Simulation summary

Formula  Space group  System  Method  Volume [Å^3/atom]
GaInTe  P3m1, #156  +1% uniaxial strain along [0001]  DFT (LDA)  25.7